Calculated properties

HSE06 on r²SCAN geometries gives an O atom (bonded to 1 In and 2 Ga at 1.84 to 2.32 Å) in InGaZnO4 in a low-density amorphous state at 4.75 g/cm³ (defect-free quenched configuration #4) (remark: such values missed their lab check; a learned potential made the glass) a quadrupole coupling C_Q of ¹⁷O of 4.35 MHz.